Simulation summary

InAlGa2P4 (space group Cm), (010) surface, 9.9 Å film by PBE+D3(BJ) (remark: doubtful: it includes the strain energy of another functional's geometry) → surface energy 0.9 J m-2
MoSi3C4 (space group P3m1), (11-20) surface, 4.6 Å film by PBEsol → mean nearest-neighbour (NN) spacing 1.836 Å, film thickness (nucleus to nucleus) 3.167 Å, shortest interatomic distance 1.778 Å
WGe2 (tungsten digermanide) (space group I4/mmm), aluminum dopant on a germanium site (Al_{Ge}), site fraction 1/18 by r2SCAN → substitutional energy -0.8 eV
Ga2AlN3 (space group Imm2), (010) slab, t_film = 9.5 Å by PBEsol → surface energy 1.9 J m-2
TiOHCl (space group Pmm2) by RPBE → near-Fermi-level density of states (DOS, window half-width ≈ 0.4 eV) 0.368 states/eV per atom, spin polarisation in the vicinity of the Fermi level 8.38 %, maximum local spin moment 0.855 Bohr magnetons
RbH2PO4 (space group P21/m) by revPBE (remark: doubtful: it includes the strain energy of another functional's geometry) → E_f -1.7 eV per atom; vs experimental value: RbH2PO4 (I-42d): formation enthalpy = -1569.7 kJ/mol (298 K)
FeAlO2Cl2 (space group Pmm2), 2D sheet, 2-layer by rev-vdW-DF2 (remark: not the ground state; doubtful) → E_vac − EF 6.6 eV
SiAl2 (space group P-3m1), (10-10) slab, t_film = 17.2 Å by PW91 → calculated band gap 0.0 eV